DFT results

Within LAK on r2SCAN geometries, an H atom (neighbours In at 1.86 Å (which has 4 O), In at 2.34 Å (5 O); nearest O at 2.83 and 2.90 Å) at interstitial H (charge -1; as H on metal; nearest metals In at 1.9 Å, In at 2.3 Å, Ga at 3.2 Å, In at 3.2 Å and In at 3.3 Å) in InGaZnO$_4$ (amorphous, low density, 5.53 g/cm³) (remark: such values missed their lab check, which had only other elements; a learned potential made the glass; usually not the lowest form at this charge) is found to have a quadrupole coupling C_Q of ²H of 0.050 MHz and a field-gradient asymmetry η of 0.13.